CdHgTe2 [#8] by r2SCAN -> mass per unit volume 6.669 g/cc, mean nearest-neighbour (NN) spacing 2.840 Å, a 15.40 Å, b 4.648 Å, unit-cell edge length c 8.031 Å, β (conventional cell) 100.1 degrees
Ga3Sc5N8 [#99] by HSE06 -> mass per unit volume 5.318 g/cc, mean nearest-neighbour (NN) spacing 2.110 Å, a 4.437 Å, unit-cell edge length c 8.662 Å, mean Ga-site bond distance (CN = 6) 2.177 Å
TaRuRhGa [F-43m] by r2SCAN -> mass per unit volume 12.82 g/cc, mean nearest-neighbour (NN) spacing 2.674 Å, a 6.175 Å, mean Ta-site bond distance (CN = 8) 2.674 Å
Zn2AgTi [#225] by r2SCAN -> mass per unit volume 7.848 g/cc, mean nearest-neighbour (NN) spacing 2.700 Å, a 6.236 Å, mean Ti-site bond distance (CN = 8) 2.700 Å
RbSrMgIn [F-43m] by r2SCAN -> mass per unit volume 3.342 g/cc, mean nearest-neighbour (NN) spacing 3.693 Å, a 8.529 Å, mean Rb-site bond distance (CN = 8) 3.693 Å
Cs2Sb2STe3 [#1] by r2SCAN -> mass per unit volume 4.242 g/cc, mean nearest-neighbour (NN) spacing 2.874 Å, a 6.824 Å, b 7.441 Å, unit-cell edge length c 7.632 Å, average distance d_avg from Cs to the 2 nearest atoms 3.571 Å
V4Ti2CN5 [#156] by r2SCAN -> mass per unit volume 5.849 g/cc, mean nearest-neighbour (NN) spacing 2.073 Å, a 2.796 Å, unit-cell edge length c 15.99 Å, mean V-site bond distance (CN = 6) 2.071 Å
VMnGa [I4mm] by r2SCAN -> mass per unit volume 7.777 g/cc, mean nearest-neighbour (NN) spacing 2.459 Å, a 2.967 Å, unit-cell edge length c 8.520 Å, mean Ga-site bond distance (CN = 14) 2.725 Å